{"compound": "Y2CoSnO6", "space_group": "#166", "method": "r²SCAN+U+rVV10", "crystal density [g cm⁻³]": 5.51, "energy above the convex hull of competing phases [meV per atom]": 272}
{"compound": "Ba4Au2BiSb", "space_group": "#123", "system": "(201) face", "method": "r²SCAN+rVV10", "surface energy σ [J/m²]": 0.61}
{"compound": "NaCu2O2", "space_group": "C2/m", "method": "r²SCAN+U", "modulus of rigidity (G) [GPa]": 40, "Young's modulus (Y) [GPa]": 103}
{"compound": "ScAl2B6", "space_group": "#191", "method": "r2SCAN meta-GGA", "magnetization M [μ_B/atom]": 0.00}
{"compound": "YMn2AlZr2N6", "space_group": "#8", "method": "r2SCAN meta-GGA", "formation energy from the elements [eV atom⁻¹]": -1.37}
{"compound": "ZrMoGa3", "space_group": "Pc", "method": "DFT (PBEsol)", "magnetization M [μ_B/atom]": 0.00}
{"compound": "BaLa2Re4O12", "space_group": "#6", "method": "HSE06 hybrid DFT", "max. atomic moment [μ_B]": 1.25, "magnetisation μ0M [T]": 0.00, "energetic preference for ferromagnetism over the lowest-lying alternative ordering [meV per magnetic atom]": -414}
{"compound": "NiCoO3", "space_group": "#146", "method": "HSE06 hybrid DFT", "formation energy from the elements [eV atom⁻¹]": -1.13}
{"compound": "TaCr2C2P", "space_group": "#194", "system": "double counting: fixed, bands: r2scan, kelvin: 600", "method": "r²SCAN+DMFT at 600 K with a fixed double counting, paramagnetic", "band gap of the paramagnetic state from DMFT [eV]": 0.0, "maximum persistent local moment μ_loc (one Cartesian component, paramagnetic DMFT) [μ_B]": 0.52, "largest equal-time local moment along one axis in DMFT [μ_B]": 1.99}
{"compound": "Cu3Si2B2", "space_group": "#148", "system": "no spin", "method": "r2SCAN meta-GGA", "atomic volume [Å3/atom]": 12.7}
{"compound": "LaTiSbS6", "space_group": "#26", "method": "r²SCAN+rVV10", "atomic volume [Å3/atom]": 22.0}
{"compound": "LaCo6Si6", "space_group": "#12", "system": "double counting: fixed, bands: r2scan, kelvin: 600", "method": "r²SCAN+DMFT at 600 K with a fixed double counting", "minimum of the magnetic-ion character at the VBM and at the CBM (DMFT, 0 if gapless or if the gap is set by a wide band) [%]": 0.00}